Computed values

Compound, Symmetry, Case, Functional, Remark, Result
InGaAl3Sb5, P1, "Hg substituting for Al (site 3 of 3), 1 in 9", MS0, doubtful: it includes the strain energy of another functional's geometry, substitution energy 0.86 eV
CdNiF4(100) slab, Cmmm, 10.4 Å thick film, GGA-PBEsol, -, electron affinity 6.65 eV
Ti4Ru5Ga, P4/mmm, -, GGA-PBEsol, -, elastic constant C33 426.8 GPa; elastic constant C44 89.76 GPa; Poisson's ratio (Hill average) 0.292; longitudinal speed of sound in a polycrystal 6.478 km/s; transverse speed of sound in a polycrystal 3.513 km/s; elastic Debye temperature 484.4 K
La2InGe(110) slab, Amm2, 9.4 Å thick film, HSE, -, work function 3.28 eV
Ti2TaMo6, C2/m, -, GGA-PBEsol, -, lowest optical phonon at the zone centre (negative if imaginary) 116.3 cm⁻¹
PdCu4, C2/m, "gold substituting for palladium, substitution level 1/6", r2SCAN+rVV10, -, density of states within about 0.4 eV of the Fermi level 0.300 states/eV per atom
ordered PuSb0.25P0.75, Pm-3m, -, MGGAC, -, net magnetic moment 2.45 μB/atom
Pd5CuIn4(110) slab, P4/mmm, 6.8 Å thick film, HSE, -, computed band gap 0.00 eV
Ba5Nb4O15, P-3m1, "Ga substituting for Nb (3-fold site), 1 in 4", r²SCAN, -, net spin moment of the cell 2 μB; largest spin moment on one atom 0.616 μB
Ta5W4Pd, P4/mmm, "neutral tungsten vacancy defect (8-fold site), 40-atom host supercell, chemical potentials taken from the elemental phases", PET-OMAD-S (machine-learned potential), -, formation energy 2.81 eV
Hf2TiMo3N6, P1, "neutral Hf vacancy (site 2 of 2), 36-atom cell, from the pure elements", r²SCAN, -, formation energy 3.75 eV
Mg2PdGa3(10-10) slab, P63/mmc, 9.0 Å thick film, r²SCAN, -, density of states within about 0.2 eV of the Fermi level 0.345 states/eV per atom